Calculated properties

## barite-type barium selenate
r2SCAN results
minimum matching area on GaN(0001) within 2% lattice mismatch: 246 Å²
epitaxial strain on GaN(0001) (best simple match): 13.8 %

## CaGa3La in Cmcm, No. 63
r2SCAN results
minimum matching area on GaN(0001) within 2% lattice mismatch: 123 Å²